Simulation summary

Ba6Sb2NSe in P21/c was studied in r2SCAN+rVV10, where its number of electrons in occupied 5p states per Ba atom equals 6.0, its EF-referenced center of mass of the occupied Ba 5p partial DOS equals -14.41 eV, its number of electrons in occupied 5s states per Sb atom equals 1.8, its EF-referenced center of mass of the occupied Sb 5s partial DOS equals -8.96 eV, its number of electrons in occupied 5p states per Sb atom equals 4.8 and its EF-referenced center of mass of the occupied Sb 5p partial DOS equals -2.15 eV. Within r2SCAN meta-GGA, normal spinel Mg2SnO4 in Fd-3m is found to have a number of electrons in occupied 5s states per Sn atom of 0.7, a centroid of the occupied Sn 5s PDOS (E_VBM = 0) of -5.77 eV, a number of electrons in occupied 5p states per Sn atom of 1.0, a centroid of the occupied Sn 5p PDOS (E_VBM = 0) of -3.15 eV, a number of electrons in occupied 2p states per O atom of 5.3 and a centroid of the occupied O 2p PDOS (E_VBM = 0) of -1.74 eV. MgBeSn2As4 in I-4 was studied in r2SCAN+rVV10, where its number of electrons in occupied 5s states per Sn atom equals 1.3, its centroid of the occupied Sn 5s PDOS (E_VBM = 0) equals -7.78 eV, its number of electrons in occupied 5p states per Sn atom equals 2.2, its number of electrons in occupied 4s states per As atom equals 1.6, its centroid of the occupied As 4s PDOS (E_VBM = 0) equals -10.68 eV and its number of electrons in occupied 4p states per As atom equals 3.9. Mg2Ni3Sb in R-3m was studied in r2SCAN meta-GGA, where its number of electrons in occupied 3d states per Ni atom equals 9.0, its EF-referenced center of mass of the occupied Ni 3d partial DOS equals -1.89 eV, its number of electrons in occupied 5s states per Sb atom equals 1.6, its EF-referenced center of mass of the occupied Sb 5s partial DOS equals -11.08 eV, its number of electrons in occupied 5p states per Sb atom equals 4.0 and its EF-referenced center of mass of the occupied Sb 5p partial DOS equals -5.03 eV.